Calculated properties

[DFT (r2SCAN)] Cu3Pd2O5 in P4_2/m, tetragonal: E_form = -0.71 eV/atom
[r2SCAN fit to orders] Li2GeIrO6 in Pnn2, orthorhombic, transition: Néel: mean-field Néel temperature T_N from energy mapping = 296 K, Curie–Weiss temperature Θ_CW from exchange parameters fitted to magnetic orderings = -359 K, width of the magnon spectrum from mapping the energies of magnetic orders onto a spin model = 53 meV, spin-wave velocity (total-energy mapping) = 35.3 km/s
[r2SCAN+U] NbMoF6 in P4/mmm, tetragonal: largest atom-resolved magnetic moment = 1.72 Bohr magnetons, volume magnetization μ_0M = 0.08 T, magnitude of the spin polarisation of the Fermi-level density of states = 100 %, ferromagnetic stabilization energy relative to the lowest competing magnetic order = -67.4 meV per magnetic atom
[r2SCAN+D4] LuO(OH) in R3m, rhombohedral: magnetization M = 0.00 Bohr magnetons per atom